| crystal | symmetry | method | magnetization M [Bohr magnetons per atom] |
|---|---|---|---|
| VSiO3 | R3c | r2SCAN+U | 0.00 |